Calculated properties

According to HSE06+D3, a two-dimensional structure of Zr2Se3Te (C2/m, No. 12) (2L) has an ionization potential (IP) of 5.49 eV.